- AlGaIn2O6 (R3, rhombohedral): DFT (LDA) (remark: doubtful: it includes the strain energy of another functional's geometry) alloy formation enthalpy from the R32 parent compounds InAlO3 and InGaO3 -1.262 meV atom⁻¹